Calculated properties

crystal & symmetry & system & method & result \\
\hline
C2 Si1 Sn1 Zr4 & #187 & - & r²SCAN & modulus of rigidity (G) 94.0 GPa; modulus of elasticity 233 GPa; Poisson's ratio ν 0.24; density 6.49 g/cm^3; bulk modulus of elasticity 147 GPa; universal anisotropy index A^U 0.07 \\
Cr1 Ru1 Ta6 & #139 & 99Ru nuclear gamma resonance (NGR) spectrum & r²SCAN & isomeric shift of ruthenium referred to Ru metal 0.12 mm/s; ruthenium nuclear quadrupole coupling e²Qq -0.05 mm/s; ruthenium electric field gradient (V$_{zz}$) -0.71 ×10²¹ V/m²; EFG asymmetry parameter η at the Ru site 0.00 \\